With r²SCAN, we obtain for TiSn2PtSe8 (C2/m) (on the lattice of ZrSn2PtSe8) a mean nearest-neighbour distance of 2.572 Å and an average distance from the Ti site to its 6 nearest neighbors of 2.612 Å.

Calculations on monoclinic In4Ga3AlN8 (Pm, no. 6) (shear strain of +4.5% between the [001] and [010] directions) with GGA-PBE yield a mean nearest-neighbour distance of 2.011 Å, a shortest In–X distance (X in the first shell) of 2.109 Å and a longest In bond length in the first coordination shell of 2.241 Å.